First-principles data

Within r2SCAN+rVV10, ZrCoNi₂P (space group Pmm2) is found to have a calculated Eg of 0.0 eV. Within r2SCAN+rVV10, YInHfTe₅ (space group I4mm) is found to have a calculated Eg of 0.0 eV. ReTe₂Cl₁₂ (space group P-1) was studied in r2SCAN+rVV10, where its calculated Eg equals 1.6 eV. Within DFT-HSE06, CuZnAuS₂ (space group R3m) is found to have a calculated Eg of 0.8 eV. Within r2SCAN+rVV10, Bi₂PdHfSe₆ (space group C2/m) is found to have a calculated Eg of 0.1 eV. Within DFT-HSE06, Cs₂Ag₃HfF₁₂ (space group C2) is found to have a calculated Eg of 2.6 eV. CsCr2F6 (space group Imma) was studied in DFT-HSE06, where its calculated Eg equals 0.3 eV. Within r2SCAN+rVV10, Ni₂GeTe₅ (space group P3m1) is found to have a calculated Eg of 0.0 eV. Within r2SCAN+rVV10, Ca₅As₃ (space group P6₃/mcm) is found to have a calculated Eg of 0.0 eV. Within DFT-HSE06, Hf3O4H4 (space group P21/m) is found to have a calculated Eg of 0.0 eV. Within DFT-HSE06, BaYZr₂O₅N (space group P1) is found to have a calculated Eg of 4.4 eV. Within DFT-r2SCAN, SnF4 (space group I4/mmm) is found to have a calculated Eg of 4.2 eV. Within DFT-HSE06, Bi6IrO12 (space group R-3) is found to have a calculated Eg of 1.1 eV. Within DFT-HSE06, Cu₂FeAlTe₄ (space group P-4m2) is found to have a calculated Eg of 1.0 eV. ZnTi4N3 (space group P63/mmc) was studied in DFT-r2SCAN, where its calculated Eg equals 0.0 eV. Within DFT-r2SCAN, ordered Sn₀.₆Ge₀.₄ (space group R-3m) is found to have a calculated Eg of 0.0 eV. Within HSEsol, CsSc(AsO4)F (space group Pna21) is found to have a calculated Eg of 6.4 eV. Mg₂MnVO₄ (space group P2/m) was studied in r2SCAN+U, where its calculated Eg equals 2.3 eV. Within r2SCAN+U, Sr₃NiO₅ (space group C2/m) is found to have a calculated Eg of 0.0 eV. AlSbO₄ (space group Cmmm) was studied in DFT-HSE06, where its calculated Eg equals 3.8 eV. Within r2SCAN+rVV10, GeWTe₃ (space group Pnma) is found to have a calculated Eg of 0.0 eV. Within r2SCAN+U, NiSi₂O₅ (space group Pbcn) is found to have a calculated Eg of 3.6 eV. Within DFT-r2SCAN, LiMgCr₆GaC₃ (space group P2/m) is found to have a calculated Eg of 0.0 eV. Within DFT-r2SCAN, Ba₂ReO₃N (space group Cmcm) is found to have a calculated Eg of 0.0 eV.